[rev-vdW-DF2] the reaction cyclo[CCCH2CH2CCHCH2CH]* + O* → cyclo[CCCH2CH2CCCH2CH]* + OH* on Ru(0001) (remark: this method missed its lab check): E_act vs. separately adsorbed reactants = 1.36 eV
[optB88-vdW//rev-vdW-DF2] reaction Rh(EtCp)(chd)* + O* → Rh(cyclo[C(CHCH3)CHCHCHCH])(chd)* + OH* on Rh(111), chd: 1,3-cyclohexadiene (remark: the same calculation in rev-vdW-DF2 missed its lab check): E_act vs. separately adsorbed reactants = 1.09 eV
[rev-vdW-DF2] AlCl3* + CuCl* → AlCl4* + Cu* step on the (001) surface of θ-CuAl2 with Al termination (remark: this method missed its lab check; the surface itself rearranges): E_act vs. separately adsorbed reactants = 0.63 eV
[optB88-vdW//rev-vdW-DF2] the reaction MoH(NH2)Cp2* + H* → Mo(NH2)Cp2* + H2* on Mo/N-terminated β-Mo2N(001) (remark: the same calculation in rev-vdW-DF2 missed its lab check; further bonds break past the saddle): E_act vs. separately adsorbed reactants = 1.19 eV
[r2SCAN+rVV10//rev-vdW-DF2] formation of HCl* and H* from H2* and Cl* on the Si-terminated PtSi (011) facet in the b < a < c cell setting (remark: the same calculation in rev-vdW-DF2 missed its lab check): E_act vs. separately adsorbed reactants = 1.09 eV
[rev-vdW-DF2] the reaction SiH4* + Br* → SiH3* + HBr* on Si-terminated TaSi2(10-12) (remark: this method missed its lab check; only an estimate, as no saddle converged): E_act vs. separately adsorbed reactants = 1.58 eV
[r2SCAN+rVV10//rev-vdW-DF2] reaction N(CH3)2* + NH3* → HN(CH3)2* + NH2* on N-terminated ε-TaN(10-11) (remark: the same calculation in rev-vdW-DF2 missed its lab check): E_act vs. separately adsorbed reactants = 1.15 eV
[r2SCAN+rVV10//rev-vdW-DF2] reaction Ta(CH3)* + H* → Ta* + CH4* on Al-terminated Al3Ta(110) (remark: the same calculation in rev-vdW-DF2 missed its lab check; the saddle is only one stage's, and another may be higher; a lower minimum lies just before the saddle; DFT didn't follow the whole path): E_act vs. separately adsorbed reactants = 0.35 eV
[r2SCAN+rVV10//rev-vdW-DF2] reaction of adsorbed TiHI3 with adsorbed H to form adsorbed TiI3 and adsorbed H2 on the Al-terminated (110) facet of Al3Ti (remark: the same calculation in rev-vdW-DF2 missed its lab check; may include the slab's own magnetism; the saddle is only one stage's, and another may be higher; DFT didn't follow the whole path): E_act vs. separately adsorbed reactants = 0.78 eV
[RPBE//rev-vdW-DF2] CHC(O)CHO* + O* → CHC(O)CO* + OH* on Cu(111): E_act vs. separately adsorbed reactants = 1.00 eV
[RPBE//rev-vdW-DF2] reaction NH2* + NH* → NH3* + N* on N/Ti-terminated TiN(100): E_act vs. separately adsorbed reactants = 1.30 eV
[RPBE//rev-vdW-DF2] reaction Ni(CH2CHCH2)(Cp)* + H* → Ni(Cp)* + CH3CHCH2* on Ni(111) (remark: the path may rise further; a much lower path may exist; only an estimate, as no saddle converged): E_act vs. separately adsorbed reactants = 1.05 eV